Computed values

At the r2SCAN level, BaSr2Ga2 (space group P4/mbm) shows a C11 of 30.5 GPa, a C12 of 29.6 GPa, a C13 of 10.7 GPa, a C33 of 41.6 GPa, a C44 of 14.8 GPa and a C66 of 19.2 GPa. At the r2SCAN level, TaCoGa (space group P-62m) shows a C11 of 341 GPa, a C12 of 131 GPa, a C13 of 154 GPa, a C33 of 302 GPa and a C44 of 135 GPa. At the r2SCAN level, V5B6 (space group Cmmm) shows a C44 of 235 GPa, a C55 of 286 GPa and a C66 of 239 GPa. According to r2SCAN, YMg5Au2 (space group Immm) has a C44 of 19.2 GPa, a C55 of 47.4 GPa and a C66 of 42.8 GPa.